DFT results

Compound; Space group; Theory; Remark; ΔH_f [eV per atom]
HfMo3S4Te2Se2; Cm; MS1; doubtful: it includes the strain energy of another functional's geometry; -0.69
Ti2CO; I41/amd; HSE06; doubtful: it includes the strain energy of another functional's geometry; -1.87
MgHg2S3; Cmc21; r²SCAN; -; -0.68
CdHgSSe; Cm; TM; doubtful: it includes the strain energy of another functional's geometry; -0.33
FeBi2; I4/mcm; WC; doubtful: it includes the strain energy of another functional's geometry; 0.34
BaPbVO4; Cmcm; optPBE-vdW; doubtful: it includes the strain energy of another functional's geometry; -2.38
Hf3TaMn4; P4/mmm; PET-OMat-S (machine-learned potential); -; -0.20
beta-RbCO2; -; SevenNet-0+D3(BJ) (machine-learned potential); -; -1.67